Within DFT-LDA, the (010) surface of ZrCoSi [Pnma] (5.7 Å film) is found to have a density of states within about 0.2 eV of the Fermi level of 0.815 states/eV per atom.

In at the Au position (next to 8 Au and 2 Zn) in ZnAu11Ba [C2/m] (4.55% In) was studied in hybrid DFT (HSE06), where its density of states within about 0.4 eV of the Fermi level equals 0.236 states/eV per atom.

A neutral Br self-interstitial in KAs4O6Br [P6/mmm] (36-atom cell) was studied in BLYP+D3, where its net spin moment of the cell equals 1 μB and its largest spin moment on one atom equals 0.441 μB.

CuTiZr [P4/nmm] was studied in DFT (PBEsol), where its lattice constant a equals 3.365 Å, its lattice constant c equals 8.902 Å, its density equals 6.677 g/cm³, its mean distance to the nearest neighbour equals 2.682 Å and its mean distance from Cu to its 14 nearest neighbours equals 2.949 Å.